First-principles data

α-aluminum oxide, C substituting for O complexed with Ga substituting for Al (CO–GaAl), charge -2, atom: Al with 3 O at 1.77 to 1.84 Å and 1 C at 1.99 Å, part of the defect | HSE06 ΔSCF on r2SCAN geometries (remark: such values missed their lab check, which had only other elements) | Al 2p binding energy shift with respect to the pristine bulk -1.44 eV
SiH$_4$ on the Si-terminated (021) facet of TiSi$_2$ in the C49 structure (axis convention a < c < b) | optB88-vdW//rev-vdW-DF2 (remark: the same calculation in rev-vdW-DF2 missed its lab check) | surface binding energy of the adsorbate, E$_b$ (negative if bound) -0.21 eV
NH$_3$ adsorbed on Ge(100)-(2×1) with one OH and one H per dimer, all OH on the same side of the row, molecular adsorbate, areal density 0.78 nm⁻² | r2SCAN+rVV10 | Bader net charge on the adsorbed molecule or its fragments 0.05 e | adsorption-induced vacuum level shift -0.10 eV
monoclinic HfO2 (P21/c), Ni on Hf's site, net spin 1 μB at charge +1 and 2 μB at charge 0 | DFT (r2SCAN) (remark: the same atoms are lower as another defect; the spin is unsure; a lower electronic state was found; such values missed their lab check) | Franck–Condon energy E$_{FC}$ in final charge state +1, from the ground-state geometry of initial charge state 0 0.76 eV | S$_{HR}$ in charge state +1, from the geometry of charge state 0 16 | energy of the effective phonon mode at charge +1, 1D configuration coordinate for the +1/0 transition 37 meV | Franck–Condon energy E$_{FC}$ in final charge state 0, from the ground-state geometry of initial charge state +1 0.92 eV | S$_{HR}$ in charge state 0, from the geometry of charge state +1 21 | energy of the effective phonon mode at charge 0, 1D configuration coordinate for the +1/0 transition 36 meV